DFT results

formula & symmetry & system & functional & remark & result \\
\hline
a vacancy of N in free-standing monolayer h-BN & - & - & rev-vdW-DF2 & such values missed their lab check & charge-state transition level (+/0) referenced to the VBM 1.83 eV; position of the +1/0 defect transition level relative to E_vac -4.14 eV; charge-state transition level (0/−) referenced to the VBM 3.78 eV; position of the 0/-1 defect transition level relative to E_vac -2.20 eV \\
alpha-quartz SiO2 & P3_221 & Nb replacing Si, total spin moment of 2 μB in the -1 charge state and 1 μB in the -2 charge state & HISS & this method missed its lab check & charge-state transition level (−/2−) referenced to the VBM 8.33 eV; charge-state transition level (−/2−) under the CBM 0.64 eV \\
zinc-blende Si0.5Ge0.5 & - & Mn replacing Si, chemically ordered alloy, total spin moment of 4 μ_B in the -1 charge state and 5 μ_B in the -2 charge state & hybrid DFT (HSE06) & - & charge-state transition level (−/2−) referenced to the VBM 0.67 eV; charge-state transition level (−/2−) under the CBM 0.42 eV \\
Y_W point defect in suspended monolayer 2H-WS2 & - & - & r2SCAN+rVV10 with spin–orbit coupling & such values missed their lab check & charge-state transition level (−/2−) referenced to the VBM 1.73 eV; charge-state transition level (−/2−) under the CBM -0.02 eV; position of the -1/-2 defect transition level relative to E_vac -3.99 eV \\
tausonite (SrTiO3) & - & Ru replacing Ti & DD-RSH-CAM & less sure for a partly filled d or f shell; a charge may not be stable & charge-state transition level (3+/2+) referenced to the VBM 0.51 eV; charge-state transition level (3+/2+) under the CBM 3.76 eV; charge-state transition level (2+/+) referenced to the VBM 0.64 eV; charge-state transition level (2+/+) under the CBM 3.63 eV \\
diamond (C) & - & substitutional Ga dopant, energetically preferred configuration in each charge state & DD-r2SCAN & - & charge-state transition level (+/0) referenced to the VBM 0.19 eV; linear pressure coefficient of ε(+1/0) − E_VBM 0 meV/GPa; ∂(E_CBM − ε(+1/0))/∂P 5 meV/GPa \\
zinc-blende AlAs & F-43m & C on Al's site & G₀W₀@r2SCAN + r2SCAN relaxation energies & not converged with the cell's size; not checked against measurements & charge-state transition level (+/0) referenced to the VBM 1.47 eV; charge-state transition level (0/−) referenced to the VBM 1.91 eV \\
amorphous BN (sp²-bonded) containing one interstitial Al atom & - & mean of per-cell minimum-energy sites & PBEsol on r2SCAN geometries & not checked against measurements; the glass is a bond-switching model; a charge between them is left out, as it didn't stay on the guest; inside a band & charge-state transition level (3+/+) referenced to the VBM -0.81 eV \\
ZrSiO4 & I41/amd & interstitial W & DD-RSH-CAM & a lower state may be missing; spin-orbit coupling matters here, and is left out; less sure for a partly filled d or f shell; a charge may not be stable; this method missed its lab check & charge-state transition level (+/0) referenced to the VBM 6.27 eV; charge-state transition level (+/0) under the CBM 1.71 eV; charge-state transition level (0/−) referenced to the VBM 6.42 eV; charge-state transition level (0/−) under the CBM 1.56 eV; charge-state transition level (−/2−) referenced to the VBM 6.45 eV; charge-state transition level (−/2−) under the CBM 1.52 eV \\
wurtzite AlN & P63mc & Ge on N's site, net spin 2 μB at charge +3 and 3 μB at charge +2 & HISS & one charge is never the lowest (negative U); this method missed its lab check & charge-state transition level (3+/2+) referenced to the VBM 1.38 eV; charge-state transition level (3+/2+) under the CBM 5.23 eV \\
Sb_In point defect in suspended monolayer InSe & - & - & r2SCAN+rVV10 with spin–orbit coupling & such values missed their lab check & charge-state transition level (2+/+) referenced to the VBM 0.04 eV; charge-state transition level (2+/+) under the CBM 2.01 eV; position of the +2/+1 defect transition level relative to E_vac -6.20 eV; charge-state transition level (+/0) referenced to the VBM 0.64 eV; charge-state transition level (+/0) under the CBM 1.41 eV; position of the +1/0 defect transition level relative to E_vac -5.60 eV \\
HfZrO4 & P21 & Ti on Zr's site, an ordered alloy & DD-RSH-CAM & less sure for a partly filled d or f shell; this method missed its lab check & charge-state transition level (0/−) referenced to the VBM 4.11 eV; charge-state transition level (0/−) under the CBM 2.63 eV; charge-state transition level (−/2−) referenced to the VBM 5.78 eV; charge-state transition level (−/2−) under the CBM 0.96 eV \\
4H-SiC & P63mc & Hg on Si's site, on the hexagonal site of Si, net spin 2 μB at charge 0 and 1 μB at charge -1 & HISS & this method missed its lab check & charge-state transition level (0/−) referenced to the VBM 1.29 eV; charge-state transition level (0/−) under the CBM 2.39 eV \\
B on Sn's site in free-standing monolayer 1T-SnS2 & - & - & rev-vdW-DF2 & one charge is never the lowest in HSE06 (negative U); such values missed their lab check & charge-state transition level (+/0) referenced to the VBM 1.03 eV; charge-state transition level (+/0) under the CBM 0.46 eV; position of the +1/0 defect transition level relative to E_vac -5.92 eV; charge-state transition level (0/−) referenced to the VBM 1.36 eV; charge-state transition level (0/−) under the CBM 0.12 eV; position of the 0/-1 defect transition level relative to E_vac -5.58 eV \\
monoclinic InGaZnO4 & P2/m & Zn antisite on the Ga site, ordered-cation model, N↑ − N↓ equivalent to 2 μB at q = +1 and 1 μB at q = 0, q = +1 not in its lowest-energy configuration but a metastable one & HISS & this method missed its lab check & charge-state transition level (+/0) referenced to the VBM 0.49 eV; charge-state transition level (+/0) under the CBM 3.55 eV \\
Ta on W's site beside O on Se's site in free-standing monolayer 2H-WSe2 & - & - & r2SCAN+rVV10 & depends on the cell's size; such values missed their lab check & charge-state transition level (+/0) referenced to the VBM -0.29 eV; charge-state transition level (+/0) under the CBM 1.99 eV; position of the +1/0 defect transition level relative to E_vac -5.64 eV \\